vdW-DF-C09 run on Au2 Cu1 (P6̄2m, hexagonal) finished: density of states within about 0.2 eV of the Fermi level = 0.282 states/eV per atom
HSE06 hybrid DFT run on Ta3Nb4C2N5 (P3m1) finished: density of states within about 0.4 eV of the Fermi level = 0.292 states/eV per atom
r2SCAN meta-GGA run on Na1 O4 Pt3 (Pm3̄n, cubic), phosphorus on the oxygen site, 1/16 substitution finished: lattice constant a = 5.769 Å, mean distance from the doped site to its 3 nearest neighbours = 2.112 Å, change in volume per atom = 3.702 %
DFT (PBEsol) run on Ag4 Al3 (I4mm, tetragonal), lead on the aluminum site (site 1 of 3), 1/15 substitution (remark: doubtful) finished: substitution energy = 0.93 eV
SevenNet-l3i5 (machine-learned potential) run on Co1 Ge1 Mo1 (Pnma, orthorhombic) finished: energy of formation = -0.25 eV/atom
r2SCAN meta-GGA run on La5 Ni2 Sb1 (Fmmm, orthorhombic), bismuth on the antimony site, 1/4 substitution finished: density of states within about 0.4 eV of the Fermi level = 1.117 states/eV per atom
r2SCAN meta-GGA run on F6 Sr1 Te1 (C2/m, monoclinic), (100) facet, film 8.9 angstroms in thickness finished: surface energy = 0.10 J/m2
PET-OMat-S (machine-learned potential) run on Au4 Pd3 Y1 (Immm, orthorhombic), (100) facet, film 5.9 angstroms in thickness finished: surface energy = 1.20 J/m2
DFT (PBEsol) run on Pd6 Si1 Sn2 (P6̄2m, hexagonal) finished: energy of formation = -0.67 eV/atom
DFT (PBEsol) run on Sn1 Ta3 (P4/mmm, tetragonal), neutral antisite tin on the tantalum sublattice (site 2 of 2), supercell of 32 atoms finished: density of states within about 0.4 eV of the Fermi level = 0.642 states/eV per atom
PET-OMat-S (machine-learned potential) run on Al3 Co1 (P4₂/mnm, tetragonal) finished: elastic constant C44 = 81.75 GPa, Poisson's ratio (Hill average) = 0.254, longitudinal speed of sound in a polycrystal = 7.162 km/s, transverse speed of sound in a polycrystal = 4.114 km/s, elastic Debye temperature = 546.9 K
PBEsol+DMFT run on NaFeP (P4/nmm), (101) surface, 6.5 Å film finished: theoretical band gap = 0.00 eV
HSE06 hybrid DFT run on Bi1 I6 In1 Na2 (R3, rhombohedral), neutral vacancy on the sodium sublattice (site 2 of 2), supercell of 40 atoms finished: theoretical widest gap near the Fermi level = 1.760 eV, theoretical gap between filled and empty levels = 0.000 eV
mBEEF run on AgBS2 (R3c), K substituting for Ag, 1 in 6 finished: onset of strong absorption (10 per μm) = 2.596 eV, reflectance at 589 nm = 18.75 %, refractive index at 589 nm = 2.527, extinction coefficient at 589 nm = 0.001, refractive index at 193 nm = 2.222, extinction coefficient at 193 nm = 0.967
DFT-LDA run on Al2 In1 O6 Sc1 (Cm, monoclinic) (remark: doubtful: it includes the strain energy of another functional's geometry) finished: energy of formation = -3.10 eV/atom
DFT (PBEsol) run on Al2 Ba3 Ge1 Si1 (Imm2, orthorhombic) finished: lowest optical phonon at the zone centre (negative if imaginary) = 51.62 cm⁻¹
DFT (PBEsol) run on Ag1 Mg2 Sc3 (P4/mmm, tetragonal) finished: energy of formation = -0.12 eV/atom
DFT-LDA run on Hf1 In1 Rh1 Ru1 (F4̄3m, cubic) finished: density of states within about 0.4 eV of the Fermi level = 0.205 states/eV per atom
HSEsol run on Mo4 Nb5 (I4/mmm, tetragonal), (110) facet, film 20.4 angstroms in thickness finished: density of states within about 0.2 eV of the Fermi level = 0.667 states/eV per atom
HSE06 hybrid DFT run on CoMoAs2 (P63/mmc), (10-10) surface, 11.8 Å film finished: density of states within about 0.2 eV of the Fermi level = 0.503 states/eV per atom
HSE06 hybrid DFT run on ordered Mg₀.₂Cd₀.₂Hg₀.₆S (R3m, rhombohedral) finished: lattice constant a = 4.153 Å, lattice constant c = 50.62 Å, density = 5.923 g/cm³, mean distance to the nearest neighbour = 2.526 Å, shortest distance between two atoms = 2.452 Å
DFT (PBEsol) run on Al2 Ga1 N2 P1 (P3m1, trigonal), (112̄0) facet, film 8.3 angstroms in thickness finished: electron affinity = 4.26 eV
DFT (PBEsol) run on Ga2AlSb3 (Cmc21), (100) surface, 13.0 Å film finished: ionization energy = 4.73 eV
r2SCAN+rVV10 run on F6 Mn2 Sn1 (P3̄1m, trigonal), (112̄0) facet, film 5.5 angstroms in thickness finished: electron affinity = 2.48 eV